Compound  Symmetry  Method  Result
orthorhombic PtGeTe  Pbca, orthorhombic  r2SCAN  shortest Pt–Ge distance 2.48 Å; shortest Ge–Te distance 2.68 Å
monoclinic Ag2PbAuBr8  P2/m, monoclinic  r2SCAN+rVV10  shortest Au–Br distance 2.51 Å; shortest Ag–Br distance 2.65 Å; shortest Pb–Br distance 2.98 Å
tetragonal WMo4Rh5  P4/mmm, tetragonal  r2SCAN  Mo–Mo nearest-neighbor distance 2.73 Å; Rh–Rh nearest-neighbor distance 2.73 Å; W–W nearest-neighbor distance 2.73 Å
orthorhombic Sr3Rh2Ge7  Cmmm, orthorhombic  r2SCAN  shortest Rh–Ge distance 2.44 Å; Ge–Ge nearest-neighbor distance 2.64 Å; shortest Sr–Ge distance 3.12 Å
orthorhombic ScCo2Al  Pmma, orthorhombic  r2SCAN  Co–Co nearest-neighbor distance 2.33 Å; shortest Co–Al distance 2.52 Å; shortest Sc–Co distance 2.64 Å
monoclinic Sr2AgAu  P21/m, monoclinic  r2SCAN  shortest Ag–Au distance 2.91 Å; shortest Sr–Ag distance 3.29 Å; shortest Sr–Au distance 3.30 Å
rhombohedral RbTl2PuI6  R3, rhombohedral  r2SCAN+rVV10  shortest Pu–I distance 3.10 Å; shortest Tl–I distance 3.42 Å; shortest Rb–I distance 3.53 Å
cubic V6RhIr  Pm-3, cubic  r2SCAN  V–V nearest-neighbor distance 2.38 Å; shortest V–Ir distance 2.66 Å; shortest V–Rh distance 2.66 Å